Calculated properties

InO(OH) (#31) / r²SCAN / formation energy per atom: -1.6 eV per atom
AgCuS (#63) / a calculation of effective masses (r²SCAN on HSE06's structure, without spin-orbit coupling) / energy separation between the VBM and the opposite-spin valence band edge: 0.00 eV / average effective mass of the heavier carrier (r2SCAN): 0.60 m_0
Na3Mg2TaO6 (#12) / r²SCAN / static dielectric constant ε_0: 11
BaH2SeI2 (#62) / r²SCAN / modulus of rigidity (G): 7 GPa / E: 18 GPa
HoRu2Si2 (#139) / r²SCAN / formation energy per atom: -1.0 eV per atom
CaHF (Pnma) / r²SCAN+rVV10 / formation energy per atom: -2.5 eV per atom
CsNb2HO5 (#5), without spin polarization / r²SCAN / formation energy per atom: -2.4 eV per atom
Rb2PbGeBr6 (#7) / r²SCAN / net spin moment: 0.0 μB per atom